Simulation summary

At the r2SCAN ΔSCF on r2SCAN+rVV10 geometries level, a C atom (in C9H17N2O3Ti; bonded to H, 2 C and Ti) of the adsorbed product of the step O-Ti(C5H5)(NMe2)2* + O3 → O-Ti(NMe2)2(C5H5O3)* (earlier: TiCp(NMe2)3 binds at O-H and loses NMe2 as HNMe2) on (101) face of alpha-cristobalite SiO2 carrying 4.9 hydroxyls per square nanometre as single silanols (coverage 0.61 per nm²) (remark: not checked against measurements; the product may have lower forms) shows a core-level C 1s binding-energy shift (relative to C bonded to H, 2 C and Ti in gaseous TiCp(NMe2)3) of -0.29 eV, an initial-state part of the C 1s shift (relative to C bonded to H, 2 C and Ti in gaseous TiCp(NMe2)3) of 0.36 eV and a final-state (screening) part of the C 1s shift (relative to C bonded to H, 2 C and Ti in gaseous TiCp(NMe2)3) of -0.65 eV.